| Compound | Space group | System | Theory | Remark | Result |
|---|---|---|---|---|---|
| NiAlS2 | I-42d | (110) surface, 5.5 Å film | hybrid DFT (HSE06) | doubtful | electron affinity 4.32 eV |
| MgCd2Te3 | Cc | Cd-site Ga (site 2 of 2), 1 out of 12 | N12 | doubtful: it includes the strain energy of another functional's geometry | substitutional energy 0.87 eV |
| Ba2RuIrGa6 | Fm-3m | - | DFT (r2SCAN) | - | lattice constant a 9.675 Å |
| Al5PAsSb3 | Imm2 | - | r2SCAN+D3(BJ) | - | calculated band gap 1.28 eV |
| GaSF | Pnnm | ultrathin sheet, 4L | HSE06+D3 | - | cleavage energy 0.31 J/m^2 |
| chalcopyrite CuAlS2 | I-42d | Li substituting for Cu, 1 in 10 | BEEF-vdW | doubtful: it includes the strain energy of another functional's geometry | substitutional energy -2.00 eV |
| AuCu4 | I4/mmm | (101) surface, 10.7 Å film | DFT (r2SCAN) | - | mean NN distance 2.496 Å; slab thickness between the outermost nuclei 9.686 Å; shortest interatomic contact 2.402 Å |
| Zr3CoSi3 | C2/m | Zr-site Mo (7-fold site), 1 out of 18 | HSE12s | - | density of electronic states g(E) within roughly 0.4 eV on either side of the Fermi level 0.371 states/eV per atom |
| Au4InSnSb2 | I4/mmm | (100) surface, 8.5 Å film | DFT (r2SCAN) | - | mean NN distance 2.785 Å; slab thickness between the outermost nuclei 5.798 Å; shortest interatomic contact 2.717 Å |
| Ti3SiCN | P-3m1 | C-site Ge, 1 out of 8 | DFT-PBEsol | - | density of electronic states g(E) within roughly 0.4 eV on either side of the Fermi level 0.378 states/eV per atom |
| TaVB4 | P6/mmm | - | r2SCAN+D3(BJ)-ATM+SOC | - | atomic volume 8.4 Å^3/atom |
| Ta3Au2 | I4/mmm | (001) face, 7.6 Å thick film | DFT (r2SCAN) | - | calculated band gap 0.00 eV |